{"formula": "SrPtTe", "sg": "P213", "xc": "r²SCAN", "shear modulus [GPa]": 16, "Young's modulus [GPa]": 45}
{"formula": "Mg₃₁Zn₈GeO₄₀", "sg": "P4/m", "xc": "r²SCAN", "shear modulus [GPa]": 115, "Young's modulus [GPa]": 282}
{"formula": "Zr5Ge2Si", "sg": "I4/mcm", "xc": "r²SCAN", "shear modulus [GPa]": 61, "Young's modulus [GPa]": 159}
{"formula": "Pa2SnO6", "sg": "Cmcm", "xc": "r²SCAN", "shear modulus [GPa]": 26, "Young's modulus [GPa]": 67}
{"formula": "CsBa₃(CN₂)(N₃)F₄", "sg": "P2₁2₁2", "xc": "r2SCAN+rVV10", "shear modulus [GPa]": 14, "Young's modulus [GPa]": 38}
{"formula": "K₁₁La₁₃N₂S₂₃", "sg": "Pm", "xc": "r²SCAN", "shear modulus [GPa]": 26, "Young's modulus [GPa]": 66}
{"formula": "Co₅Sn₁₁Ru₃Te₁₃", "sg": "P1̄", "xc": "r²SCAN", "shear modulus [GPa]": 52, "Young's modulus [GPa]": 128}
{"formula": "Ac₃Sb₂N", "sg": "Pnma", "xc": "r²SCAN", "shear modulus [GPa]": 29, "Young's modulus [GPa]": 71}
{"formula": "LaSn", "sg": "I4₁/amd", "xc": "r²SCAN", "shear modulus [GPa]": 23, "Young's modulus [GPa]": 61}
{"formula": "LiSmS₂", "sg": "C2/m", "xc": "r2SCAN+rVV10", "shear modulus [GPa]": 33, "Young's modulus [GPa]": 83}
{"formula": "Cu₉Mg₂GaSn₄Te₁₆", "sg": "P2", "xc": "r2SCAN+rVV10", "shear modulus [GPa]": 20, "Young's modulus [GPa]": 54}
{"formula": "V9SiO25", "sg": "P-1", "xc": "r2SCAN+U", "shear modulus [GPa]": 35, "Young's modulus [GPa]": 89}
{"formula": "Be₄TeSe₃", "sg": "Pmn2₁", "xc": "r²SCAN", "shear modulus [GPa]": 52, "Young's modulus [GPa]": 126}
{"formula": "Hf₂TiC₃", "sg": "P3̄m1", "xc": "r²SCAN", "shear modulus [GPa]": 189, "Young's modulus [GPa]": 453}
{"formula": "Hf₆IrGa₂", "sg": "I4/mcm", "xc": "r²SCAN", "shear modulus [GPa]": 32, "Young's modulus [GPa]": 88}
{"formula": "Ba₂Sc₈In₂Si₂O₃", "sg": "I4/mmm", "xc": "r²SCAN", "shear modulus [GPa]": 40, "Young's modulus [GPa]": 97}
{"formula": "Cs₄Zr₅O₁₂", "sg": "P3̄m1", "xc": "r2SCAN+rVV10", "shear modulus [GPa]": 46, "Young's modulus [GPa]": 118}
{"formula": "Hf₅Pd₂₅Te₈", "sg": "I4/m", "xc": "r²SCAN", "shear modulus [GPa]": 25, "Young's modulus [GPa]": 60}
{"formula": "CuTe", "sg": "P6₃mc", "xc": "r2SCAN+rVV10", "shear modulus [GPa]": 11, "Young's modulus [GPa]": 30}
{"formula": "Ba₂Ca₃C₃P₂", "sg": "Pnma", "xc": "r²SCAN", "shear modulus [GPa]": 21, "Young's modulus [GPa]": 55}
{"formula": "Na₂BiNbO₆", "sg": "R3̄", "xc": "r²SCAN", "shear modulus [GPa]": 37, "Young's modulus [GPa]": 96}
{"formula": "CoPdPt2", "sg": "P4/mmm", "xc": "r²SCAN", "shear modulus [GPa]": 91, "Young's modulus [GPa]": 240}
{"formula": "Mn₁₆CoNi₃Bi₈", "sg": "P422", "xc": "r²SCAN", "shear modulus [GPa]": 33, "Young's modulus [GPa]": 85}
{"formula": "KTiON", "sg": "Pca2₁", "xc": "r²SCAN", "shear modulus [GPa]": 31, "Young's modulus [GPa]": 79}
{"formula": "Ba₂SrAgAsTe₂", "sg": "P6₃/mmc", "xc": "r2SCAN+rVV10", "shear modulus [GPa]": 25, "Young's modulus [GPa]": 63}
{"formula": "Sc4SeS4", "sg": "C2/m", "xc": "r²SCAN", "shear modulus [GPa]": 49, "Young's modulus [GPa]": 120}
{"formula": "CoNiSi", "sg": "Pnma", "xc": "r²SCAN", "shear modulus [GPa]": 95, "Young's modulus [GPa]": 247}
{"formula": "Ag₂Ta₆N₅", "sg": "P3̄m1", "xc": "LDA", "shear modulus [GPa]": 107, "Young's modulus [GPa]": 284}
{"formula": "α-GaGeTe", "xc": "r2SCAN+D4", "shear modulus [GPa]": 22, "Young's modulus [GPa]": 52}
{"formula": "Ta₇BS₂", "sg": "I4/mmm", "xc": "r2SCAN+rVV10", "shear modulus [GPa]": 74, "Young's modulus [GPa]": 182}
{"formula": "Co₁₆Si₁₅As", "sg": "R3", "xc": "r²SCAN", "shear modulus [GPa]": 88, "Young's modulus [GPa]": 232}
{"formula": "Sr₂RuO₅", "sg": "Pnma", "xc": "r²SCAN", "shear modulus [GPa]": 50, "Young's modulus [GPa]": 129}